Calculated properties

Task: estimate the r2SCAN+rVV10 result for C$_{4}$Br$_{2}$F$_{6}$Te (space group C2/c, #15) (pressure: 3 GPa).
Answer: effective mass of electrons 2.68 m₀